Calculations on monoclinic CoGeF8 (P21/c) with the filling of voids (a learned potential's choice of filling) yield a number of Li atoms inserted per formula unit of 1.